Compound & Space group & System & Theory & Remark & Result \\
\hline
C6H15Cl3CuN2O & Pna21 & at 0.5 GPa & rVV10 & - & maximum distance from O to its first-shell neighbors 1.001 angstrom; volumetric strain -2.486 % \\
triclinic copper(II) tungstate & - & pressurized to 1.5 GPa & r2SCAN & - & maximum distance from O to its first-shell neighbors 2.049 angstrom; volumetric strain -1.583 % \\
ordered Ta$_{1.5}$Nb$_{0.5}$O$_5$ & P1 & ε_[100] = +3%, uniaxial & r2SCAN & - & maximum distance from O to its first-shell neighbors 2.200 angstrom; average Poisson strain -0.764 % \\
InCuO & Cmme & - & PBEsol & - & maximum distance from O to its first-shell neighbors 1.819 angstrom \\
C$_2$H$_{12}$N$_{12}$O$_4$ & C2/c & pressurized to 4 GPa & HSE06+D3 & - & maximum distance from O to its first-shell neighbors 1.006 angstrom; volumetric strain -10.45 % \\
Sr3LaRuZnO8 & Amm2 & -0.8% biaxial strain in the (100) plane & r2SCAN & - & maximum distance from O to its first-shell neighbors 2.365 angstrom; perpendicular strain ε$_⊥$ along the (100) normal 0.730 % \\
LiAs$_3$O$_8$ & C2/m & biaxial ε$_∥$ = +3%, (001) plane & r2SCAN & - & maximum distance from O to its first-shell neighbors 1.870 angstrom; perpendicular strain ε$_⊥$ along the (001) normal -1.321 % \\
molybdic oxide & Cmcm & biaxial ε$_∥$ = +1.6%, (100) plane & r2SCAN+rVV10 & - & maximum distance from O to its first-shell neighbors 1.956 angstrom; perpendicular strain ε$_⊥$ along the (100) normal -0.241 % \\
niobia & Pmma & biaxial ε$_∥$ = +2%, (001) plane & r2SCAN & - & maximum distance from O to its first-shell neighbors 2.113 angstrom; perpendicular strain ε$_⊥$ along the (001) normal -1.116 % \\
y-YDS & - & biaxial ε$_∥$ = +1%, (001) plane & r2SCAN & - & maximum distance from O to its first-shell neighbors 1.679 angstrom; perpendicular strain ε$_⊥$ along the (001) normal -0.672 % \\
C$_6$H$_{11}$NO$_2$ & Pna2$_1$ & - & r2SCAN+D3(BJ) & - & maximum distance from O to its first-shell neighbors 1.265 angstrom \\
Ba$_2$LaIrO$_6$ & C2/m & biaxial ε$_∥$ = +0.5%, (001) plane & r2SCAN & - & maximum distance from O to its first-shell neighbors 1.978 angstrom; perpendicular strain ε$_⊥$ along the (001) normal -0.608 % \\
Lu$_4$CO$_3$ & Cmmm & biaxial ε$_∥$ = -4.5%, (001) plane & r2SCAN & - & maximum distance from O to its first-shell neighbors 2.384 angstrom; perpendicular strain ε$_⊥$ along the (001) normal 2.979 % \\
Rb2PdPtO4 & Amm2 & - & r2SCAN & - & maximum distance from O to its first-shell neighbors 1.971 angstrom \\
C$_9$H$_{11}$ClN$_2$O & P-1 & pressurized to 1.5 GPa & HSE06+D3 & - & maximum distance from O to its first-shell neighbors 0.980 angstrom; volumetric strain -9.153 % \\
ZrTi$_2$GeO$_8$ & Cm & pressurized to 10 GPa & r2SCAN & - & maximum distance from O to its first-shell neighbors 2.428 angstrom; volumetric strain -4.657 % \\
C$_8$H$_8$O$_2$Te$_2$ & P-1 & pressurized to 3 GPa & r2SCAN+D3(BJ) & - & maximum distance from O to its first-shell neighbors 1.253 angstrom; volumetric strain -15.20 % \\
K$_2$TlPO$_4$ & Imm2 & biaxial ε$_∥$ = -0.75%, (001) plane & HSE06 & - & maximum distance from O to its first-shell neighbors 1.551 angstrom; perpendicular strain ε$_⊥$ along the (001) normal 0.457 % \\
HfSnO$_4$ & Pmn2$_1$ & ε_[001] = +3%, uniaxial & r2SCAN & - & maximum distance from O to its first-shell neighbors 2.096 angstrom; average Poisson strain -1.117 % \\
Mg$_4$La$_4$N$_4$SO$_3$ & Cm & biaxial ε$_∥$ = +3%, (001) plane & HSE06 & - & maximum distance from O to its first-shell neighbors 2.379 angstrom; perpendicular strain ε$_⊥$ along the (001) normal -4.150 % \\
Magnéli phase W$_{10}$O$_{29}$ & - & +1.2% [001]/[010] shear strain & r2SCAN & doubtful: the result may have an error that comes from the set-up or the analysis & maximum distance from O to its first-shell neighbors 2.229 angstrom \\
ordered Mg$_{0.125}$Zn$_{0.875}$O & Cm & biaxial ε$_∥$ = +1.6%, (100) plane & r2SCAN & - & maximum distance from O to its first-shell neighbors 1.998 angstrom; perpendicular strain ε$_⊥$ along the (100) normal -1.909 % \\
C$_{15}$H$_7$Cl$_2$N$_4$O$_2$ & P2$_1$/c & pressurized to 0.5 GPa & r2SCAN+D3(BJ) & - & maximum distance from O to its first-shell neighbors 1.237 angstrom; volumetric strain -2.862 % \\
C$_{11}$H$_{17}$NO$_3$ & P1 & pressurized to 2 GPa & rVV10 & - & maximum distance from O to its first-shell neighbors 1.449 angstrom; volumetric strain -10.31 % \\
As$_2$SO$_2$ & C2 & biaxial ε$_∥$ = +1.5%, (001) plane & HSE06+D3 & - & maximum distance from O to its first-shell neighbors 1.806 angstrom; perpendicular strain ε$_⊥$ along the (001) normal -0.403 % \\
paramontroseite VO2 & Pnma & - & r2SCAN & - & maximum distance from O to its first-shell neighbors 2.085 angstrom \\
C$_{10}$H$_{10}$O$_2$S$_2$ & C2/c & biaxial ε$_∥$ = +1.5%, (010) plane & HSE06+D3 & - & maximum distance from O to its first-shell neighbors 1.421 angstrom; perpendicular strain ε$_⊥$ along the (010) normal -0.978 % \\
Ba$_2$Pd$_3$O$_5$ & Cmmm & pressurized to 15 GPa & r2SCAN & - & maximum distance from O to its first-shell neighbors 2.018 angstrom; volumetric strain -12.44 % \\
BaGa4O7 & Pmn21 & +0.5% biaxial strain in the (001) plane & HSE06 & - & maximum distance from O to its first-shell neighbors 1.894 angstrom \\
C$_{13}$H$_{10}$N$_4$O$_5$ & C2 & pressurized to 0.5 GPa & r2SCAN+D3(BJ) & - & maximum distance from O to its first-shell neighbors 1.233 angstrom; volumetric strain -2.853 % \\
SrHfO3 & Cmcm & - & HSE06 & - & maximum distance from O to its first-shell neighbors 2.073 angstrom \\
Sb$_7$O$_5$F$_{11}$ & C2 & pressurized to 2.5 GPa & PBEsol & - & maximum distance from O to its first-shell neighbors 2.225 angstrom; volumetric strain -6.294 % \\